Simulation summary

We ran LAK on r2SCAN geometries on an O atom (bonded to 2 Ga and 1 Zn at 1.81 to 2.02 Å) in a-InGaZnO4 (cooling rate 270 K/ps) (defect-free quenched configuration #3) (remark: such values missed their lab check; a learned potential made the glass) and found that its nuclear quadrupole coupling constant C_Q of ¹⁷O is 5.02 MHz.